Q: What does HSE06-D3(BJ)//r2SCAN+rVV10 give for the reaction O-SbCl2* + H → O-SbCl* + HCl (ligand's removal by a hydrogen atom; following O-H* + SbCl3 → O-SbCl2* + HCl; the grafted Sb is bonded to one O of the surface) on α-cristobalite SiO2(101) with 4.9 single Si-OH groups per nm² (1.63 nm² cell) (remark: not checked against measurements)?
A: The adsorption energy before reaction (negative if bound) is -0.03 eV, the reaction energy (from the separated reactants to the separated products) is -0.65 eV, the reaction energy (from the separated reactants to the separated products, at the best site found) is -0.79 eV, the reaction energy (from the separated reactants to the adsorbed products, before desorption) is -1.07 eV and the desorption energy of the gaseous product is 0.42 eV.